Simulation summary

* Mn4AlB5 (Pmmm): DFT-r2SCAN compression modulus 162 GPa
* KZn7Pd7NbF48 (P1): DFT-PBEsol compression modulus 31 GPa
* Zr2NbN3 (I4/mmm): DFT-r2SCAN compression modulus 273 GPa
* K2BiS2 (P-1): r2SCAN+rVV10 compression modulus 18 GPa
* NaGeP (P6_3mc): r2SCAN+rVV10 compression modulus 46 GPa
* Zr3Co4Si4 (Immm): DFT (LDA) compression modulus 205 GPa
* LaTh2SbTe2 (P-3m1): r2SCAN+rVV10 compression modulus 76 GPa
* K5Mo4AsO16 (P-1): DFT-r2SCAN compression modulus 31 GPa
* GaAlTe2 (R3m): DFT-r2SCAN compression modulus 18 GPa
* Ag12Mo4O17 (P2/m): r2SCAN+U compression modulus 70 GPa
* CrSn2O4(PO4)2 (P2_1/c): r2SCAN+rVV10 compression modulus 55 GPa
* K2MgB4N4H20 (I4_1/a): DFT-r2SCAN compression modulus 14 GPa
* MgTaN2 (I41/amd): r2SCAN+rVV10 compression modulus 268 GPa
* HfTaAuN (P-3m1): DFT-r2SCAN compression modulus 202 GPa
* LaHoSiO4Te (Pbcm): DFT-r2SCAN compression modulus 111 GPa
* MnAg3In2 (Pm): DFT-PBEsol compression modulus 94 GPa
* LiZr2Ta2C3O2 (P3m1): DFT-r2SCAN compression modulus 193 GPa
* KMg4Te4I (P2_13): r2SCAN+rVV10 compression modulus 27 GPa
* MnFe3Pt5 (Cm): DFT-r2SCAN compression modulus 207 GPa
* Ba6Ca6Mg(CO3)13 (R3): DFT-r2SCAN compression modulus 64 GPa
* orthorhombic cobalt diselenide: DFT-r2SCAN compression modulus 100 GPa
* Ti29N30 (P4/m): DFT-r2SCAN compression modulus 290 GPa
* Hf2RePt (Fm-3m): DFT-r2SCAN compression modulus 207 GPa
* GdTiNbO6 (P21/c): DFT-r2SCAN compression modulus 130 GPa